| crystal | symmetry | theory | calculated energy gap [eV] |
|---|---|---|---|
| La3SbO7 | Cmcm, orthorhombic | hybrid DFT (HSE06) | 4.62 |